{"formula": "Ga3PSb2", "sg": "Imm2, #44", "xc": "SevenNet-l3i5 (machine-learned potential)", "remark": "without LO-TO splitting", "highest zone-center phonon frequency [cm-1]": 311}
{"formula": "ZnSiN2", "sg": "P3m1, #156", "xc": "PBEsol", "remark": "without LO-TO splitting", "highest zone-center phonon frequency [cm-1]": 1000}
{"formula": "In2Cu3Au3", "sg": "Amm2, #38", "xc": "PET-OMAD-S (machine-learned potential)", "remark": "without LO-TO splitting", "highest zone-center phonon frequency [cm-1]": 181}
{"formula": "CuAgS", "sg": "Cmcm, #63", "case": "-1.2% biaxial strain in the (010) plane", "xc": "PET-OMAD-S+D3(BJ) (machine-learned potential)", "remark": "doubtful: it relaxed to a cell whose proportions differ from the given one's by over 8%; without LO-TO splitting", "highest zone-center phonon frequency [cm-1]": 324}
{"formula": "Al5Y3N8", "sg": "Cmm2, #35", "xc": "PET-MAD-S 1.6+D3(BJ) (machine-learned potential)", "remark": "without LO-TO splitting", "highest zone-center phonon frequency [cm-1]": 745}
{"formula": "CuAu-ordered Ga0.5Al0.5N", "case": "-1% uniaxial strain along [001]", "xc": "PET-OMat-S (machine-learned potential)", "remark": "without LO-TO splitting", "highest zone-center phonon frequency [cm-1]": 672}
{"formula": "Li5PO", "sg": "F-43m, #216", "xc": "PBEsol", "remark": "without LO-TO splitting", "highest zone-center phonon frequency [cm-1]": 889}
{"formula": "TiPbO2S", "sg": "P4/mmm, #123", "case": "at 2.5 GPa", "xc": "PET-OMat-S (machine-learned potential)", "remark": "without LO-TO splitting", "highest zone-center phonon frequency [cm-1]": 388}